First-principles data

Formula & Symmetry & System & Method & Mean screening shift of O 1s [eV] \\
\hline
tritin tetraoxide & P2₁/c & - & r²SCAN & 1.27 \\
LiSr₃TaO₆ & R3̄c & element: O & r²SCAN & 1.62 \\
Pb₂P₃O₁₀ & Cm & element: O & r²SCAN & 1.45 \\